First-principles data

r²SCAN+rVV10 with HSE06 band edges gives PdGeO4 (C2/m) (remark: only lower bounds) a p-type Fermi-level pinning energy relative to the valence band maximum of 0.89 eV and a depth of the n-type pinning level below EC of -0.72 eV.
DFT (r2SCAN) predicts that a neutral Cu vacancy in CaCu4P2 (P42/mnm) (Cu-rich) has a formation energy before geometry optimization of 0.59 eV and a change in total magnetic moment of 0.0 μ_B.
DFT (r2SCAN) gives the Mn₂CeSi₂ (103) surface (I4/mmm) (outermost layer Mn, subsurface Si) an electron work function of 3.65 eV.
r²SCAN with HSE06 band edges gives Ge on P's site in Ca5P8 (C2/m) (site 4i at 0.45 0 0.34) a transition level ε(+1/-1) measured from the VBM of 0.20 eV and a transition level ε(+1/-1) measured down from the CBM of 1.68 eV.